First-principles data

unsaturated bond on a Ge atom bonded to three other Ge atoms, close to the interface of GeO2 on Ge(001), in the germanium, 0.8 Å away from interface 1 by HSE06 (remark: one site in one model; this method failed its lab check on Si and SiC) -> effective correlation energy U for defect charge q = 0 0.45 eV